Calculated properties

compound & case & theory & remark & activation energy E$_{a}$ referenced to the adsorbed state [eV] & transition-state energy referenced to the reactants at infinite separation [eV] \\
\hline
Si(100) (2×1) reconstructed surface with every dimer atom capped by one H & reaction Si-H* + Mo(cht)(CO)3 → Si-Mo(CO)3(cht·H)* (Mo(cht)(CO)3 = tricarbonyl(cycloheptatriene)molybdenum), surface cell area 1.18 nm² & r2SCAN+rVV10 & this method missed its lab check on barriers & 1.09 & 0.54 \\